First-principles data

HfO2(-111) (monoclinic, clean surface), surface O atom (bonded to 2 Hf, and to C of the adsorbate; 0.1 Å above the adsorbate-free surface's top heavy atom) beside intact adsorbed CoCp(CO)2, adsorbate coverage of 0.76 per nm² / PBEsol ΔSCF on r²SCAN+rVV10 geometries (remark: its lab check passed, but had no case like this) / BE(O 1s) relative to E_vac of the surface prior to adsorption (single-line experimental calibration): 536.75 eV / O 1s binding energy shift relative to the substrate peak: 1.10 eV
bare w-ZnO(10-10), O atom (bonded to H and C, and to Zn of the surface; donating an H bond to O) of intact adsorbed MeOH, adsorbate coverage of 0.75 per nm² / PBEsol ΔSCF on r²SCAN+rVV10 geometries / BE(O 1s) relative to E_vac of the surface prior to adsorption (single-line experimental calibration): 538.08 eV / O 1s binding energy shift relative to the substrate peak: 2.46 eV
α-cristobalite SiO2(101) with 4.9 OCH3 per nm², surface O atom (bonded to H and Si; donating an H bond to Br; 1.3 Å below the adsorbate-free surface's top heavy atom) beside reacted HBr (split into CH3Br (with CH3 from the slab, with no bond to the surface) and H (on O)), coverage 0.61 per nm² / HSE06 ΔSCF on r²SCAN+rVV10 geometries (remark: its lab check passed, but had no case like this; other products may be lower) / BE(O 1s) relative to E_vac of the surface prior to adsorption (single-line experimental calibration): 537.13 eV / O 1s binding energy shift relative to the substrate peak: 0.33 eV